According to ωB97M-V/SMD//B3LYP-D4 with no outer waters, aqueous [Co(C2H4O7P2)(H2O)3]⁻ (octahedral, quintet, ligand bound by 1 alcohol O and 2 phosphoryl O, protonated at phosphoryl O; ligand, in any protonation state: 1-hydroxyethane-1,1-diphosphonate) (remark: a ligand is largely a radical, so the oxidation state is only formal) has a Wiberg bond order from Co to the ligand's phosphoryl O of 0.19, a Wiberg bond order from Co to the ligand's alcohol O of 0.18, a lowest Co–H2O bond order (Wiberg) of 0.14 and a highest Wiberg bond index (WBI) between Co and a coordinated water molecule of 0.15.